DFT results

crystal & symmetry & case & functional & remark & result \\
\hline
cubic IrSi & Pm-3m & - & rMS-RPBEl & - & density of electronic states g(E) within roughly 0.2 eV on either side of the Fermi level 1.138 states/eV per atom; mean Fermi velocity ⟨vF⟩ 3.254 10⁵ m/s \\
orthorhombic CuAgIr4 & Amm2 & ε_[010] = -2.4%, uniaxial & r2SCAN & - & lattice parameter a 4.517 Å; lattice parameter b 7.852 Å; cell parameter along the c axis 4.787 Å; crystallographic density Dx 18.39 g/cm^3; mean nearest-neighbor separation 2.578 Å; shortest Ag nearest-neighbour distance 2.643 Å \\
trigonal SnCaTeO6 & P312 & ε_[1-100] = +2%, uniaxial & SG4 & - & average volume per atom 13.6 Å³ per atom \\
hexagonal Au2Sr2PAs & P-6m2 & - & PBEsol+D3 & - & bulk modulus 64 GPa \\
orthorhombic InHg2AgSe2S2 & Fmm2 & - & PBEsol & - & average volume per atom 26.3 Å³ per atom \\
monoclinic BiSeBr & P21/m & - & rev-vdW-DF2 & - & median energy of optical transitions 3.650 eV \\
orthorhombic TiHf3C3N & Amm2 & - & r2SCAN & - & average volume per atom 11.7 Å³ per atom \\
Hf2GaC & R3m & at 4 GPa & PBEsol & doubtful: the average over energy may be far from the value at the Fermi level itself, and can even change the other way & density of electronic states g(E) within roughly 0.2 eV on either side of the Fermi level 0.277 states/eV per atom \\